Computed values

With PW6B95-D3(BJ)//ωB97X-D3(BJ), we obtain for the insertion channel of the gas-phase SiHCl + Si(CH3)4 reaction leading to CH3SiHClSi(CH3)2CH3 a ΔH_rxn at 298 K of -191.0 kJ/mol.
Calculations on the reaction Sc(cyclo[CCHCHCHCH])Cp2* → ScCp2* + cyclo[CCHCHCHCH]* on Sc/Si-terminated ScSi(010) (axes c < a < b) with harmonic transition-state theory on optB88-vdW//rev-vdW-DF2 (remark: the same calculation in rev-vdW-DF2 missed its lab check on barriers; the saddle has no imaginary mode on a rigid slab; the barrier may be too low, as DFT didn't follow the whole path) yield a log10 of the reverse rate constant in s⁻¹ at 300 °C, per site at unit coverages of 6.2.